First-principles data

## gas-phase reaction Hf(CH3O)(MeCp)2(CH3) + HOSiH2OSiH2OH → Hf(OSiH2OSiH2OH)(CH3O)(MeCp)2 + CH4, second reactant: a molecular model of a pair of neighbouring silanols; surface modeled: silica
ωB97X-D3(BJ) results
H-O Mayer bond order (longer reacting bond in the second reactant): 0.93